According to PBEsol on HSE06 geometries, Nb_Hf–F_i in monoclinic hafnium(IV) oxide (P21/c) (charge +1, spin 1/2, about C1 symmetry, nucleus: Hf with 7 O at 2.06 to 2.22 Å, 2.18 Å from the atom with the most spin) has a net spin on the atom (in its Voronoi cell) of -0.011 electrons. At the ωB97X-D3(BJ) level, an intermediate of the gas-phase ligand exchange Ni(acac)2 + SiCl4 → Ni(acac)Cl + SiCl3OC(CH3)(CHC(CH3)(O)) (triplet, with both the old and the new bonds; acac: acetylacetonate) shows a Ni-O distance (bond that the reaction breaks) of 2.20 Å, a Ni-O Mayer bond order (bond that the reaction breaks) of 0.14, a Si-Cl distance (bond that the reaction breaks) of 2.34 Å, a Si-Cl Mayer bond order (bond that the reaction breaks) of 0.69, a Ni-Cl distance (bond that the reaction forms) of 2.32 Å and a Ni-Cl Mayer bond order (bond that the reaction forms) of 0.53. At the TASK level, O interstitial near the amorphous HfO2/amorphous In3GaZn2O8 interface (layer: amorphous HfO2, distance from interface 1: 5.1 Å, bonded atoms: 2 Hf + 1 O (charge 0), 3 Hf (charge -2)) (remark: one site in one model; a metastable level in HSE06; includes a wider rearrangement of the stack; the same calculation in HSE06 missed its lab check) shows a transition level above valence band of amorphous In3GaZn2O8 (0/-1) of 0.23 eV and a transition level above valence band of amorphous In3GaZn2O8 (-1/-2) of 0.27 eV. According to binary-encounter-Bethe (BEB) theory on G0W0 levels//ωB97X-D3(BJ), gaseous ZnCl2(AsH3) (name: (arsine)dichlorozinc) (remark: this method missed its lab check) has a peak total electron-impact ionization cross section of 14.9 Å².